DFT results

PET-OMat-S (machine-learned potential) predicts that monoclinic ordered CuAl0.5Ga0.5Br4 (space group C2) has a transverse acoustic velocity v_T in polycrystalline form of 1.186 km s⁻¹ and a Debye temperature from elastic constants of 121.8 K.
PBEsol predicts that tetragonal Fe6Co (space group I4/mmm) has a transverse acoustic velocity v_T in polycrystalline form of 3.426 km s⁻¹ and a Debye temperature from elastic constants of 513.0 K.
MACE-MPA-0 (machine-learned potential) predicts that monoclinic TaPbSeS (space group C2/m) has a transverse acoustic velocity v_T in polycrystalline form of 1.444 km s⁻¹ and a Debye temperature from elastic constants of 168.8 K.
PET-OMat-S (machine-learned potential) predicts that monoclinic Rb2PbSnGeSe4 (space group Cm) has a transverse acoustic velocity v_T in polycrystalline form of 1.363 km s⁻¹ and a Debye temperature from elastic constants of 141.4 K.
EAM (force field) predicts that Ni5Pt3Pd6Al2 (space group C2) has a transverse acoustic velocity v_T in polycrystalline form of 2.136 km s⁻¹ and a Debye temperature from elastic constants of 299.2 K.
SG4 gives orthorhombic ordered Al0.25In0.75O (space group Amm2) a transverse acoustic velocity v_T in polycrystalline form of 2.050 km s⁻¹ and a Debye temperature from elastic constants of 269.7 K.
PBEsol gives tetragonal CrPd4Au4 (space group I4/mmm) (remark: not the ground state) a transverse acoustic velocity v_T in polycrystalline form of 1.896 km s⁻¹ and a Debye temperature from elastic constants of 255.2 K.
MACE-MPA-0 (machine-learned potential) gives orthorhombic PdPtSi2 (space group Pmn2_1) a transverse acoustic velocity v_T in polycrystalline form of 2.555 km s⁻¹ and a Debye temperature from elastic constants of 346.0 K.
PET-OMAD-S (machine-learned potential) gives Zn2Sn2BiAsSb2 (space group P1) a transverse acoustic velocity v_T in polycrystalline form of 1.787 km s⁻¹ and a Debye temperature from elastic constants of 191.6 K.
PET-MAD-S 1.6 (machine-learned potential) predicts that Ca3Y3AsP2S3 (space group Cm) has a transverse acoustic velocity v_T in polycrystalline form of 3.468 km s⁻¹ and a Debye temperature from elastic constants of 397.0 K.
SevenNet-l3i5 (machine-learned potential) predicts that Ca6SnSiO2 (space group Fm-3m) has a transverse acoustic velocity v_T in polycrystalline form of 3.341 km s⁻¹ and a Debye temperature from elastic constants of 394.9 K.
PET-OMat-S (machine-learned potential) gives Hf4Pt4AlInSb2 (space group I-4) a transverse acoustic velocity v_T in polycrystalline form of 2.261 km s⁻¹ and a Debye temperature from elastic constants of 271.9 K.
SevenNet-0 (machine-learned potential) gives MgCr5TeSe7 (space group R3m) a transverse acoustic velocity v_T in polycrystalline form of 1.919 km s⁻¹ and a Debye temperature from elastic constants of 227.8 K.
EAM (force field) predicts that MoWFe4Pt6 (space group I4/mmm) has a transverse acoustic velocity v_T in polycrystalline form of 1.727 km s⁻¹ and a Debye temperature from elastic constants of 241.4 K.
MACE-MPA-0 (machine-learned potential) gives orthorhombic ordered Mo1.5W1.5Ir2Ni (space group Imm2) a transverse acoustic velocity v_T in polycrystalline form of 2.358 km s⁻¹ and a Debye temperature from elastic constants of 324.8 K.
PBEsol gives monoclinic Ca2Al3Se6 (space group C2/m) a transverse acoustic velocity v_T in polycrystalline form of 2.459 km s⁻¹ and a Debye temperature from elastic constants of 288.9 K.
HISS gives Li4Tl2ICl5 (space group I-42m) a transverse acoustic velocity v_T in polycrystalline form of 1.412 km s⁻¹ and a Debye temperature from elastic constants of 161.0 K.
PBEsol predicts that tetragonal Co4Pt4Ni (space group I4/mmm) has a transverse acoustic velocity v_T in polycrystalline form of 2.592 km s⁻¹ and a Debye temperature from elastic constants of 370.4 K.
PET-MAD-S 1.6 (machine-learned potential) predicts that monoclinic Na2Ge2BiSbTe6 (space group Cm) has a transverse acoustic velocity v_T in polycrystalline form of 1.839 km s⁻¹ and a Debye temperature from elastic constants of 194.2 K.
PET-OMat-S (machine-learned potential) gives Zr3MnIn6 (space group Pm) a transverse acoustic velocity v_T in polycrystalline form of 2.349 km s⁻¹ and a Debye temperature from elastic constants of 278.9 K.
SevenNet-0 (machine-learned potential) gives Pd2Co2Ni2SiGe2 (space group Pm) a transverse acoustic velocity v_T in polycrystalline form of 2.092 km s⁻¹ and a Debye temperature from elastic constants of 300.6 K.
PET-MAD-S 1.6+D3(BJ) (machine-learned potential) gives monoclinic ordered Rb0.5K0.25Na0.25PbSb (space group Cm) a transverse acoustic velocity v_T in polycrystalline form of 1.527 km s⁻¹ and a Debye temperature from elastic constants of 151.7 K.
PBEsol gives Ge2Si2C (space group Imm2) a transverse acoustic velocity v_T in polycrystalline form of 3.906 km s⁻¹ and a Debye temperature from elastic constants of 503.4 K.
PET-MAD-S 1.6 (machine-learned potential) predicts that Hf4Zr4Mo3WIr4 (space group P-43m) has a transverse acoustic velocity v_T in polycrystalline form of 2.257 km s⁻¹ and a Debye temperature from elastic constants of 287.9 K.
PBEsol gives orthorhombic RuBiPb (space group Fdd2) a transverse acoustic velocity v_T in polycrystalline form of 1.714 km s⁻¹ and a Debye temperature from elastic constants of 198.6 K.
PET-OMAD-S (machine-learned potential) predicts that monoclinic ordered Hf1.5Zr0.5Pt2GaBi (space group C2) has a transverse acoustic velocity v_T in polycrystalline form of 2.127 km s⁻¹ and a Debye temperature from elastic constants of 257.9 K.
MACE-MPA-0 (machine-learned potential) gives monoclinic ordered BaGeAs1.5P0.5 (space group C2) a transverse acoustic velocity v_T in polycrystalline form of 1.691 km s⁻¹ and a Debye temperature from elastic constants of 185.6 K.
PET-OMAD-S (machine-learned potential) predicts that triclinic Zn4C4PN7 (space group P1) has a transverse acoustic velocity v_T in polycrystalline form of 2.419 km s⁻¹ and a Debye temperature from elastic constants of 336.6 K.
SevenNet-l3i5 (machine-learned potential) predicts that CaTaNbRu3 (space group I4/mmm) has a transverse acoustic velocity v_T in polycrystalline form of 2.080 km s⁻¹ and a Debye temperature from elastic constants of 268.9 K.
rigid-ion Morse (force field) predicts that orthorhombic ordered Ba0.5Sr2.5Ti2O7 (space group Cmmm) has a transverse acoustic velocity v_T in polycrystalline form of 3.563 km s⁻¹ and a Debye temperature from elastic constants of 499.3 K.
PET-OMat-S (machine-learned potential) gives orthorhombic Mn6Fe2Co3Ge (space group Amm2) a transverse acoustic velocity v_T in polycrystalline form of 3.034 km s⁻¹ and a Debye temperature from elastic constants of 438.5 K.
PBEsol gives orthorhombic BaCuSO (space group Pmmm) a transverse acoustic velocity v_T in polycrystalline form of 2.167 km s⁻¹ and a Debye temperature from elastic constants of 268.4 K.